Simulation summary

Q: What does DD-PBE0 on HSE06 geometries give for C on O's site next to Zn on Al's site in alpha-Al2O3 [R-3c] (charge -1, spin 1, about C1 symmetry, nucleus: Al with 5 O at 1.86 to 1.97 Å and 1 C at 2.07 Å, 2.07 Å from the atom with the most spin)?
A: The e²qQ/h of ²⁷Al is -3.58 MHz and the atomic spin population (Voronoi partitioning) is 0.060 electrons.

Task: estimate the PBEsol on HSE06 geometries result for Mg on Al's site next to S on N's site in wurtzite AlN [P63mc] (charge +1, spin 1/2, about Cs symmetry, nucleus: Al with 4 N at 1.87 to 1.90 Å, 4.63 Å from the atom with the most spin, mean of 2 alike).
Answer: e²qQ/h of ²⁷Al -2.19 MHz and atomic spin population (Voronoi partitioning) 0.003 electrons